- YNiAl3(010) surface (Pnma), 8.0 Å thick layer: DFT-PBEsol surface energy 1.65 J/m²